Computed values

HSE06 hybrid DFT gives Sr3CaSn2O8 (Amm2) an average nearest-neighbor distance for calcium atoms of 2.306 Å. HSE06 hybrid DFT predicts that orthorhombic Ca2SrBaSb2O (Imm2) has an average nearest-neighbor distance for calcium atoms of 2.378 Å.